Computed values

formula & space group & case & experiment & functional & remark & result \\
\hline
tetragonal Rb$_2$MoCl$_4$Br$_2$ & I4/mmm & - & - & DFT (r2SCAN) & - & volume 30 Å^3/atom \\
Mg3ZnSeTe3 & Cm & +1.5% biaxial strain in the (100) plane & - & DSH & - & calculated minimum direct energy gap 3.029 eV \\
tetragonal SrMgAgSn$_2$ & I$\bar{4}$m2 & - & - & AM05 & without LO-TO splitting & top zone-centre optical mode 254 cm-1 \\
monoclinic Ir$_2$SbAsSe$_2$ & P2$_1$ & -1.5% [001] uniaxial strain & - & DFT (PBEsol) & - & wavenumber of the lowest-lying optical phonon at the Brillouin zone centre (negative if imaginary) 105.5 cm-1; average high-frequency dielectric constant 17.88; zero-frequency electronic refractive index (directional average) 4.228 \\
tetragonal HfPtPdAu & I$\bar{4}$m2 & lattice parameters set to HfPtPdCu values & - & hybrid DFT (HSE06) & without LO-TO splitting & top zone-centre optical mode 196 cm-1 \\
RuO2 & P42/mnm & - & highest zone-centre phonon = 715 cm⁻¹ (rutile, B2g, highest of Raman-active modes only, Raman scattering) & DFT (r2SCAN) & without LO-TO splitting & top zone-centre optical mode 711 cm-1 \\
fluorite-type PtIn$_2$ & - & +2.25% [110] uniaxial strain & - & rVV10 & - & DOS within ~0.2 eV of E$_F$ 0.424 states/eV per atom; average v$_F$ 10.21 10⁵ m/s; energy relative to the unstrained structure 2.552 meV/atom; uniaxial stress σ (positive in tension) 1.655 GPa \\
monoclinic Sb$_4$Se$_4$BrCl$_3$ & Cm & - & - & rVV10 & - & compression modulus 28 GPa \\